## C12H18F4O6 (space group P2_12_12, no. 18)
r²SCAN+rVV10 results
electrons per atom (filled shells, C 2p): 2.6
band centre from the valence band top (filled shells, C 2p): -4.34 eV
electrons per atom (filled shells, H 1s): 0.7
band centre from the valence band top (filled shells, H 1s): -4.14 eV
electrons per atom (filled shells, O 2p): 4.6
band centre from the valence band top (filled shells, O 2p): -3.09 eV

## Sr2La2CuTi3O12 (space group P4/mmm, no. 123)
r²SCAN+U results
electrons per atom (filled shells, Ti 3d): 1.9
band centre from the valence band top (filled shells, Ti 3d): -5.00 eV
electrons per atom (filled shells, O 2p): 5.0
band centre from the valence band top (filled shells, O 2p): -3.88 eV

## LaAuAl (space group P-6m2, no. 187)
r2SCAN meta-GGA results
electrons per atom (filled shells, La 5d): 2.2
band centre from the Fermi level (filled shells, La 5d): -2.40 eV
electrons per atom (filled shells, La 4f): 0.2
band centre from the Fermi level (filled shells, La 4f): -1.69 eV
electrons per atom (filled shells, Au 5d): 9.5
band centre from the Fermi level (filled shells, Au 5d): -5.01 eV

## ScRhGa (space group Pnma, no. 62)
r2SCAN meta-GGA results
electrons per atom (filled shells, Sc 3d): 1.7
band centre from the Fermi level (filled shells, Sc 3d): -1.95 eV
electrons per atom (filled shells, Rh 4d): 8.4
band centre from the Fermi level (filled shells, Rh 4d): -2.62 eV
electrons per atom (filled shells, Ga 4s): 1.2
band centre from the Fermi level (filled shells, Ga 4s): -6.90 eV